First-principles data

Task: estimate the r2SCAN+rVV10 result for wurtzite ZnO with Na on 4.17% of the cation sites and Sc on 4.17% of the cation sites (stress-free, one quasi-random Zn44Na2Sc2O48 cell, uniform polarization reversal through the layered hexagonal structure) (remark: not checked against measurements).
Answer: switching barrier Eb 78.2 meV per formula unit, E_reversed − E_initial (dopants fixed in place) 3.3 meV per formula unit and c-axis spontaneous polarization, half the polarization change on switching 82.8 μC cm⁻²

Q: What does rev-vdW-DF2 give for the reaction POF3* → PF2O* + F* on Rh(111) (remark: not checked against measurements)?
A: The reaction energy for separately adsorbed reactants and products is -0.58 eV.

Task: estimate the LAK + Boltzmann transport with a constant relaxation time result for orthorhombic Sr2LiGe3 (Fmmm, No. 69) (r2SCAN-optimized geometry with lattice parameters a < b < c) (remark: the same calculation in r2SCAN missed its lab check on Hall coefficients for a constant mean free path; the mean Hall coefficient's sign depends on the scattering that is assumed; so anisotropic that a polycrystal's value can lie far from the mean).
Answer: ordinary low-field Hall coefficient RH for B ∥ a at 295 K (negative for electrons) -4.31 ×10⁻¹⁰ m³/C, ordinary Hall coefficient R0 at 295 K in a weak field parallel to b (negative for electron-like carriers) -19.0 ×10⁻¹⁰ m³/C, ordinary Hall coefficient R0 in the low-field limit (T = 295 K, H ∥ c, negative for electrons) 57.9 ×10⁻¹⁰ m³/C and ordinary RH at 295 K (low-field limit, directional average, negative if electron-like) 11.6 ×10⁻¹⁰ m³/C

Task: estimate the transition-state theory on RPBE//r2SCAN+rVV10 result for the etch step *IrCl3 + *Cl → IrCl4(g) (the Ir is an adatom, and takes Cl from the terrace) on Ir(111) + 3.9 Cl nm⁻² (terrace) (1.02 nm² surface cell) (remark: not checked against measurements; the products lie above the transition state).
Answer: decimal logarithm of the rate constant for surmounting the barrier (s⁻¹) at T = 25 °C 4.1, decimal logarithm of the rate constant for surmounting the barrier (s⁻¹) at T = 250 °C 7.7 and decimal logarithm of the rate constant for surmounting the barrier (s⁻¹) at T = 600 °C 9.6

Task: estimate the transition-state theory with Eckart tunneling on r2SCAN-D4//ωB97X-D3(BJ) result for the protolytic elimination of HCl from WOCl4 + HCOOH to form WO(HCOO)Cl3 in the gas phase (remark: the same calculation in ωB97M-V missed its lab check on rates; overstated, as the saddle lies below the reactants).
Answer: log10 k at 100 °C (high-pressure limit, k in cm³ molecule⁻¹ s⁻¹) -13.1, log10 k at 200 °C (high-pressure limit, k in cm³ molecule⁻¹ s⁻¹) -13.3, log10 k at 300 °C (high-pressure limit, k in cm³ molecule⁻¹ s⁻¹) -13.3 and log10 k at 400 °C (high-pressure limit, k in cm³ molecule⁻¹ s⁻¹) -13.3

Task: estimate the PBE0-D3(BJ)//ωB97X-D3(BJ) result for gaseous CS2 (name: carbon disulfide).
Answer: vertical ionization energy 10.03 eV and adiabatic IP 10.00 eV

Q: What does r2SCAN meta-GGA give for an O atom (bonded to 1 In, 1 Ga and 2 Zn at 1.88 to 2.48 Å) in amorphous InGaZnO4 with a low mass density of 5.24 g cm⁻³ (sample 6, generated by quenching, no defect introduced) (remark: such values missed their lab check; a learned potential made the glass; the sign means little, as η is near 1)?
A: The electric quadrupole coupling constant C_Q of the O-17 nucleus is 3.57 MHz and the asymmetry ηQ of the quadrupole coupling tensor is 0.92.

Task: estimate the PBEsol + Kubo-Greenwood result for random substitution of silicon by germanium in orthorhombic NiSi (Pnma, No. 62) (c = 3.1/100 per lattice site, or 6% relative to Si sites only, static ions, directional average) (remark: not checked against measurements; the extrapolation to zero broadening is over 20% unsure; unreliable and perhaps mostly an artifact, as the method gives even the perfect crystal a sizable resistivity).
Answer: residual resistivity ρ0 2.2 μΩ-cm and residual electrical resistivity normalized by defect concentration 0.70 μΩ cm per % of sites

Q: What does DFT (PBEsol) give for wurtzite AlN with Ca on 8.33% of the cation sites and Si on 8.33% of the cation sites ((0001) film at -3% biaxial strain, one quasi-random Al40Ca4Si4N48 cell) (remark: not checked against measurements)?
A: The basal-plane static dielectric constant at fixed strain is 8.52 and the c-axis static dielectric constant, strain-clamped is 10.23.

Task: estimate the binary-encounter-Bethe (BEB) theory on Hartree-Fock orbitals with an ωB97M-V threshold result for gaseous RhOI2 (name: diiodooxorhodium) (remark: not checked against measurements; Hartree-Fock's electronic state may differ from DFT's).
Answer: Maxwellian-averaged ionization rate coefficient at an electron temperature of 2 eV 6.1e-16 m³/s, Maxwellian-averaged ionization rate coefficient at an electron temperature of 3 eV 4.6e-15 m³/s, Maxwellian-averaged ionization rate coefficient at an electron temperature of 5 eV 2.7e-14 m³/s and Maxwellian-averaged ionization rate coefficient at an electron temperature of 10 eV 1.2e-13 m³/s

Task: estimate the r2SCAN-D4/SMD//B3LYP-D4 with 12 explicit outer waters result for the aqueous-phase reaction of [Cu(H2O)4]⁺ with CN⁻ giving [Cu(CN)(H2O)3] + H2O (ligand, in any protonation state: cyanide) (remark: the same calculation in ωB97M-V/SMD missed its lab check; the method's mean absolute error on like measurements is 1.9 log units).
Answer: log K for binding at 25 °C 18.4

Task: estimate the scalar-relativistic r2SCAN result for an isolated pair of neutral Na and Pt atoms (lowest electronic state found, classical scattering by the repulsive part of the potential, Na striking Pt at rest, by laboratory energy) (remark: not checked against measurements).
Answer: nuclear stopping cross section at 112 eV 76.8 eV Å², nuclear stopping cross section at 335 eV 141 eV Å², nuclear stopping cross section at 1118 eV 243 eV Å² and nuclear stopping cross section at 3354 eV 364 eV Å²

Task: estimate the RPBE result for interstitial N at the Σ5 (310)[001] symmetric tilt grain boundary in RhAl with the CsCl structure (0.84 nm² per solute atom) (remark: not checked against measurements).
Answer: ΔW_sep per solute atom (Rice-Wang), solute at the most stable site of either fracture surface, negative for embrittlement -0.46 eV

Task: estimate the LAK on r2SCAN geometries result for an O atom (bonded to 3 In and 1 Zn; 2.96 Å from the defect) at interstitial H (charge -1; as H on metal; nearest metals Zn at 1.8 Å, In at 1.8 Å, In at 2.8 Å, Ga at 2.9 Å and In at 3.0 Å) in amorphous multicomponent oxide with In, Ga and Zn cations in a mole ratio of 4:1:1 (remark: such values missed their lab check; a learned potential made the glass; usually not the lowest form at this charge).
Answer: electric quadrupole coupling constant C_Q of the O-17 nucleus -2.46 MHz

Task: estimate the HSE06-D3//r2SCAN+rVV10 result for Si2Cl6 adsorbed on the clean m-ZrO2(-111) surface (non-dissociative adsorption, θ = 0.75 nm⁻²) (remark: not checked against measurements; at best metastable, as a reacted form is lower in r2SCAN+rVV10).
Answer: adsorption energy E_ads (negative = exothermic) -2.45 eV

Task: estimate the DLPNO-CCSD(T)/CBS//B3LYP-D4 plus ωB97M-V/SMD solvation result for Si-Si bond cleavage in SiH2(OH)-Si(OH)3 (a cluster model of silicon) by HF2⁻ in aqueous solution (3 extra explicit H2O, [etchant] = 1 M, associative pathway) (remark: this method missed its lab check).
Answer: free-energy change for forming the third intermediate (cleaved bond, new group at the reaction centre) from the separated reactants at 25 °C 67.4 kJ mol⁻¹, Gibbs energy of the fourth intermediate relative to the separated reactants (with the bond broken and a new group on the center, 25 °C) 64.3 kJ/mol, TS5 Gibbs energy minus the sum of the isolated reactant Gibbs energies (2 H transfers, T = 25 °C) 70.7 kJ mol⁻¹ and ΔG(separated reactants → product complex) at 25 °C -143.8 kJ mol⁻¹

Q: What does r2SCAN meta-GGA give for GaN (wurtzite), Ca content 8.33% and Ti content 8.33% of cation sites ((0001) film, in-plane biaxial strain -2%, a single quasi-random Ga40Ca4Ti4N48 configuration) (remark: not checked against measurements)?
A: The electromechanical coupling factor kt² is 1.7 %.

Q: What does PBEsol on HSE06 geometries give for an O vacancy with added F (charge +1; 0.6 Å into the amorphous In3GaZn2O8 from the interface; nearest its centre are F at 0.0 Å, Zn at 2.0 Å and Hf at 2.2 Å) in a stack of amorphous HfO2 on amorphous In3GaZn2O8 (remark: atoms' shifts narrowly missed their lab check; one small model of the interface; includes a wider rearrangement of the stack)?
A: The initial-state shift in the 1s binding energy of one oxygen atom caused by the defect centered 3.7 Å away is 0.05 eV, the initial-state shift in the 2p binding energy of one zinc atom caused by the defect centered 3.7 Å away is 0.05 eV, the initial-state shift in the 4f binding energy of one hafnium atom caused by the defect centered 3.8 Å away is 0.15 eV and the initial-state shift in the 2p binding energy of one zinc atom caused by the defect centered 3.9 Å away is -0.10 eV.

Q: What does r2SCAN+rVV10 give for a freestanding anatase (I41/amd) TiO2 (101) slab with 4 cation layers ((2×1) cell, 1 NH3(ads)/39 Å² on each side) (remark: not checked against measurements)?
A: The surface excess stress parallel to the cell edge of length 7.55 Å (positive values indicate tension) is 2.07 N/m, the transverse surface stress (90° to the 7.55 Å cell axis, tensile > 0) is 1.27 N/m and the absolute shear surface stress along the 7.55 Å lattice vector is 0.00 N/m.

Q: What does harmonic transition-state theory on rev-vdW-DF2 give for the transfer of one oxygen atom from HCHO* to the surface, leaving CH2*, on Ru(0001) initially covered with 1.9 EtCp groups/nm² (surface cell area 1.59 nm²) (remark: this method missed its lab check on clean surfaces' barriers)?
A: The log10(k1/s⁻¹), forward step, T = 200 °C is 4.1, the log10(k1/s⁻¹), forward step, T = 300 °C is 5.7, the log10(k1/s⁻¹), forward step, T = 400 °C is 6.9 and the common logarithm of the rate constant of the back reaction in s⁻¹ per site, at 300 °C and unit coverages is -4.2.

Task: estimate the ωB97M-V/SMD//B3LYP-D4 result for the aqueous hydrolysis of the Si-N bond of Si(NHSiH3)2F-NHSiH3 (Si3N4 cluster model) assisted by ethylenediamine (EDA) (3 extra explicit H2O, [etchant] = 1 M, associative pathway) (remark: this method missed its lab check; in ωB97M-V/SMD it lies below a neighboring minimum, so is no barrier from that side).
Answer: Gibbs free energy of the second transition state (H transfer) relative to the separated reactants at 25 °C 25.9 kJ mol⁻¹

Task: estimate the r2SCAN with semicore states result for an O atom (bonded to 4 In at 2.06 to 2.54 Å) in amorphous In-Ga-Zn oxide (In:Ga:Zn = 3:2:1) (defect-free, quenched sample 2) (remark: such values missed their lab check; a learned potential made the glass).
Answer: electric quadrupole coupling constant C_Q of the O-17 nucleus 2.50 MHz

Task: estimate the r2SCAN+rVV10 on rescaled r2SCAN geometries result for a F interstitial defect in cubic Ta (Im-3m, No. 229) (in equilibrium with HF and H2 at 1 bar each, compound phases excluded) (remark: not checked against measurements).
Answer: log10 of the equilibrium concentration of dissolved F in atoms per host atom at 100 °C -15.1, log10 of the equilibrium concentration of dissolved F in atoms per host atom at 400 °C -10.1 and log10 of the equilibrium concentration of dissolved F in atoms per host atom at 800 °C -7.7

Task: estimate the ωB97M-V//ωB97X-D3(BJ) result for the gas-phase dissociation MoO2FCl⁻ → MoOFCl⁻ + O (remark: not checked against measurements; unsure, as CCSD(T) disagrees).
Answer: dissociation energy (T = 0 K) 6.41 eV

Q: What does DFT (PBEsol) give for wurtzite-structure GaN with 4.17% of its cation sites occupied by B ((0001) film, +3% epitaxial strain, one Ga46B2N48 SQS supercell, single-domain state) (remark: not checked against measurements)?
A: The C11 is 298 GPa, the C12 is 85 GPa, the C13 is 83 GPa, the C33 is 335 GPa and the C44 is 97 GPa.

Q: What does DFT-LDA give for polar orthorhombic (Pca21) HfO2 with Al on 6.25% of the cation sites, compensating vacancies on 1.56% of the O sites and uncompensated vacancies on 3.12% of the O sites (stress-free, one quasi-random Hf30Al2O61 cell, single domain, axis 1 the long one and 3 along the polarization as counted from fluorite) (remark: not checked against measurements)?
A: The piezoelectric tensor component e33 is -1.24 C m⁻², the piezoelectric tensor component e31 is -0.82 C m⁻², the piezoelectric tensor component e32 is -1.09 C m⁻², the piezoelectric tensor component e15 is -0.08 C m⁻² and the piezoelectric tensor component e24 is 0.89 C m⁻².

Q: What does HSE06 ΔSCF on r2SCAN+rVV10 geometries give for an O atom (bonded to 2 Si of the surface) of reacted RuO4 (split into O2Ru (on Si) and 2 × O (on Si)) on Si(100)(2×1) with 0.5 ML OH and 0.5 ML H paired on each dimer, with OH confined to one side of the row (surface concentration Γ = 0.85 nm⁻²) (remark: its lab check passed, but had no case like this; other products may be lower)?
A: The O 1s binding energy (referenced to the vacuum level of the adsorbate-free surface, calibrated to one measured line) is 535.56 eV.

Task: estimate the DFT (PBEsol) result for orthorhombic Pt2MgCa2 (Immm, No. 71) (r2SCAN-optimized geometry with lattice parameters a < b < c).
Answer: Sharvin conductance per unit area through the (001) plane 0.379 ×10¹⁵ S/m², Sharvin conductance per unit area through the (100) plane 0.517 ×10¹⁵ S/m², Sharvin conductance per unit area through the (010) plane 0.548 ×10¹⁵ S/m², Sharvin conductance per unit area through the (110) plane 0.540 ×10¹⁵ S/m², Sharvin conductance per unit area through the (101) plane 0.517 ×10¹⁵ S/m² and Sharvin conductance per unit area through the (011) plane 0.522 ×10¹⁵ S/m²

Task: estimate the BEEF-vdW on rescaled rev-vdW-DF2 geometries result for the Ag_Co defect 0.2 Å beneath the Al/Co-terminated (110) surface of CoAl (remark: the same calculation in rev-vdW-DF2 missed its lab check on pure metals).
Answer: Ag-on-Co substitutional formation energy E_form with chemical potentials from the elemental solids (Co ferromagnetic) 0.18 eV and seg. energy (ref. like site at depth 4.1 Å, negative favors this site) -1.98 eV

Task: estimate the scalar-relativistic CCSD(T) result for the isolated neutral P–Ir diatomic system (head-on impact, CM-frame energies, lowest electronic state obtained) (remark: not checked against measurements).
Answer: internuclear separation at closest approach for E = 1000 eV 0.581 angstrom

Task: estimate the r2SCAN with semicore states result for an O atom (bonded to 1 In, 2 Ga and 1 Zn at 1.89 to 2.14 Å) in amorphous In-Ga-Zn oxide (In:Ga:Zn = 3:1:2) (defect-free, quenched sample 6) (remark: such values missed their lab check; a learned potential made the glass).
Answer: electric quadrupole coupling constant C_Q of the O-17 nucleus -2.10 MHz

Task: estimate the PBE0-D3(BJ) result for gaseous Ni(CO)3(CNMe) (CNMe: methyl isocyanide).
Answer: dipole moment 5.53 D, highest occupied molecular orbital eigenvalue, ε_HOMO -6.82 eV, theoretical HOMO-LUMO energy gap 6.30 eV, zero point energy 188.3 kJ mol⁻¹, standard-state entropy at 298 K 467 J/(mol K) and harmonic IR peak position of the most intense band 2117 cm⁻¹